crystal	case	functional	remark	result
bare Ge(100), with buckled dimers (p(2×2))	N atom (bonded to 2 C and Zr, and to Ge of the surface; one of 2 alike) of intact adsorbed Zr(NMe2)4, coverage 0.78 per nm²	r²SCAN+rVV10	-	shortest bond length N-C 1.47 Å; longest bond length N-C 1.48 Å; bond length N-Zr 2.37 Å; bond length N-Ge (to the surface) 2.01 Å; height above the adsorbate-free surface's top heavy atom 1.3 Å
hydroxyl-covered wurtzite-type ZnO(0001) bearing 5.6 bridge-bonded OH groups per square nanometer	N atom (bonded to 2 C and Si, and to Zn of the surface) of intact adsorbed SiMe3(NMe2), coverage 0.92 per nm²	r²SCAN+rVV10	the slab has an unscreened polarization field; a bond of the surface opens	shortest bond length N-C 1.48 Å; longest bond length N-C 1.49 Å; bond length N-Si 1.80 Å; bond length N-Zn (to the surface) 2.22 Å; height above the adsorbate-free surface's top heavy atom 1.1 Å